Calculations on Mg6SnSb (Amm2) with DFT-PBEsol yield a volume of 23.0 Å³/atom.
Calculations on HfTi₂V₂N₅ (R3m, rhombohedral) (biaxial ε∥ = +0.8%, (0001) plane) with DFT-PBE yield a volume of 9.8 Å³/atom.